Simulation summary

Crystal & Symmetry & Theory & Result & measured \\
\hline
CoLaBN & P4/nmm & r²SCAN & density 7.24 g/cm³; energy above competing phases 21 meV/atom; cohesive energy 5.88 eV/atom; states at Fermi level 0.19 per eV per atom & - \\
alpha-Al$_2$O$_3$ & R-3c & r2SCAN+rVV10 & density 4.00 g/cm³; energy above competing phases -321 meV/atom; cohesive energy 6.58 eV/atom & density 3.99 g/cm³ (hexagonal, 298 K), cohesive energy 6.38 eV per atom (rhombohedral, atomization enthalpy at 298 K, thermochemical cycle) \\
KH$_3$F$_4$ & R-3c & r2SCAN+rVV10 & density 2.21 g/cm³; energy above competing phases -5 meV/atom; cohesive energy 3.55 eV/atom & - \\
Hf$_2$N$_2$Po & C2/c & r2SCAN+rVV10 & density 10.44 g/cm³; energy above competing phases 45 meV/atom; cohesive energy 6.65 eV/atom & - \\